r²SCAN run on ordered K0.5Na0.5CaWReO8 (P2, #3) finished: theoretical Eg = 3.44 eV